crystal	space group	system	functional	shortest Ge-Te distance (among the unstrained crystal's neighbours, at the highest stress) [Å]	longest Ge-Te distance (among the unstrained crystal's neighbours, at the highest stress) [Å]
GeTe	R3m, #160	polar rhombohedral structure, shear along [-12-10] on (0001), other stresses fully relaxed	r2SCAN	2.78	3.42